First-principles data

DFT (r2SCAN) gives triclinic AgGeSiP3 [P1] a DOS near E_F (about ±0.4 eV) of 0.101 states/eV per atom, a polycrystalline shear modulus in the Voigt-Reuss-Hill approximation of 41.57 GPa, a modulus of elasticity (Hill average) of 107.4 GPa, an isotropic Poisson ratio (VRH) of 0.292, an isotropic aggregate V_P of 5.841 km/s and a polycrystalline shear wave velocity of 3.165 km/s.
r2SCAN+D3(BJ) gives Br substituting for S (site 2 of 10) in Hf2Zr2VS10 [P3m1] (1 in 30) a substitution energy E_sub of 0.05 eV.
MS2 gives a neutral Ru vacancy defect (Vac_{Ru}) in tetragonal Zr4RuPd [P4/mmm] (24-atom supercell, elemental reference states) (remark: doubtful: it includes the strain energy of another functional's geometry) an E_form of 2.05 eV.
DFT-PBEsol predicts that a neutral Sn antisite on the Nb site (Sn_{Nb}) (next to 6 Sn and 8 V) in trigonal Nb3V4Sn2 [P-3m1] (36-atom supercell, elemental reference states) has an E_form of 0.01 eV.
DFT (LDA) gives triclinic Cu2CdIn2Se5 [P1] a computed energy gap between occupied and unoccupied states of 0.000 eV.
N12 gives a neutral Cu antisite on the Bi site (Cu_{Bi}) in tetragonal Pd9CuBi2 [P4/mmm] (cell size N_atoms = 24) a DOS near E_F (about ±0.4 eV) of 0.830 states/eV per atom.
DFT-PBEsol gives a (110) slab of cubic Li2CdGe [Fm-3m] (4.5 Å thick film) a γ_surf of 0.54 J/m2.
HSE12 predicts that a (110) slab of tetragonal CoSn4 [I41/acd] (6.5 Å thick film) has a work function φ of 4.40 eV.